With GGA-PBEsol, we obtain for CoSnCl6 [R-3] a ΔE_f of -0.78 eV per atom. With HSE, we obtain for In3As2 [P-3m1] a ΔE_f of -0.05 eV per atom. With PET-MAD-S 1.6 (machine-learned potential), we obtain for NaLi2F3 [I4/mmm] a ΔE_f of -3.01 eV per atom. With WC, we obtain for K2LaYO4 [P2/m] a ΔE_f of -2.94 eV per atom. With BEEF-vdW, we obtain for WTiS2Se2 [P-6m2] a ΔE_f of -0.85 eV per atom. Calculations on AgHfPd [P4/nmm] with SevenNet-l3i5 (machine-learned potential) yield a ΔE_f of -0.43 eV per atom. Calculations on TaNb2VC4 [P3m1] with BEEF-vdW yield a ΔE_f of -0.14 eV per atom. Calculations on Hg7S2Se2Te3 [C2/m] with r2SCAN+SOC (remark: doubtful: it includes the strain energy of another functional's geometry) yield a ΔE_f of -0.09 eV per atom. Calculations on RaCaSe2 [R-3m] with optB88-vdW yield a ΔE_f of -2.05 eV per atom. With PET-OMat-S (machine-learned potential), we obtain for Cu2InGaS4 [I-42m] a ΔE_f of -0.54 eV per atom. Calculations on Ag3AuCu2Sn2 [Amm2] with GGA-PBEsol yield a ΔE_f of 0.00 eV per atom. Calculations on CaB2C2 [I4/mcm] with r²SCAN yield a ΔE_f of -0.48 eV per atom. Calculations on Hf2N2Se [P-3m1] with HSE (remark: doubtful: it includes the strain energy of another functional's geometry) yield a ΔE_f of -1.86 eV per atom. With HSE, we obtain for TiWCoCu [Pmmm] a ΔE_f of 0.33 eV per atom. With SevenNet-l3i5 (machine-learned potential), we obtain for RhNiAl2 [Fm-3m] a ΔE_f of -0.89 eV per atom. Calculations on W2O2Cl3F3 [Pm] with r²SCAN (remark: doubtful: it includes the strain energy of another functional's geometry) yield a ΔE_f of -2.02 eV per atom. With DFT-LDA, we obtain for Li3Ag3In2Al4Se12 [I-4] (remark: doubtful: it includes the strain energy of another functional's geometry) a ΔE_f of -0.74 eV per atom. Calculations on VAuAl [P6_3/mmc] with DFT-LDA (remark: not the ground state; doubtful: it includes the strain energy of another functional's geometry) yield a ΔE_f of -0.19 eV per atom. With BEEF-vdW, we obtain for AgInSe [Cmcm] a ΔE_f of -0.09 eV per atom. With MACE-MPA-0 (machine-learned potential), we obtain for Zn2ScNO2 [Cmc2_1] a ΔE_f of -1.67 eV per atom. Calculations on V3NbRu2 [P4/mmm] with PET-OMAD-S (machine-learned potential) yield a ΔE_f of -0.19 eV per atom. Calculations on AgCuS [P6_3/mmc] with DFT-LDA yield a ΔE_f of -0.08 eV per atom. Calculations on TaRuAl [P-62m] with GGA-PBEsol yield a ΔE_f of -0.43 eV per atom. With GGA-PBEsol, we obtain for Cd2HgBe2Te5 [R3m] a ΔE_f of -0.23 eV per atom.